Computed values

formula	theory	zero-point correction to the forward barrier [eV]
the reaction Ru(C2H5)Cp(CO)2* + O* → Ru(cyclo[CCHCHCHCH])(C2H5)(CO)2* + OH* on Ru(10-11)	rev-vdW-DF2	-0.16